First-principles data

Calculations on a self-localized electron in tetragonal zinc orthotitanate with r²SCAN yield a trapping energy of 0.32 eV, a trap level below the conduction band edge of 1.06 eV and a strain energy of the distorted lattice of 0.74 eV.
With r²SCAN, we obtain for a self-localized electron in cubic yttria [No. 206] (remark: the carrier may be free) a trapping energy of 0.41 eV, a trap level below the conduction band edge of 1.69 eV and a strain energy of the distorted lattice of 1.28 eV.
With r²SCAN, we obtain for hole self-trapping in hexagonal Ga2AuCuO4 [No. 187] (remark: no self-trapped carrier was found) a trapping energy of 0.00 eV.
With r²SCAN, we obtain for hole self-trapping in monoclinic Bi6MgO16S2 [No. 5] a trapping energy of 0.67 eV, a height of the level above the top of the valence band of 1.61 eV, a strain energy of the distorted lattice of 0.94 eV and a hopping activation energy Ea of 0.26 eV.
Calculations on hole self-trapping in tetragonal Ag5PO4Se [No. 129] with r²SCAN (remark: no self-trapped carrier was found) yield a trapping energy of 0.00 eV.
With r²SCAN, we obtain for hole self-trapping in monoclinic BaSF [No. 12] a trapping energy of 0.57 eV, a height of the level above the top of the valence band of 1.28 eV, a strain energy of the distorted lattice of 0.71 eV and a hopping activation energy Ea of 0.11 eV.
Calculations on a self-trapped hole in BiRuSe [P21/c] with r²SCAN (remark: no self-trapped carrier was found) yield a trapping energy of 0.00 eV.
Calculations on a self-localized electron in inverse spinel magnesium orthostannate [No. 74] with r²SCAN (remark: no self-trapped carrier was found) yield a trapping energy of 0.00 eV.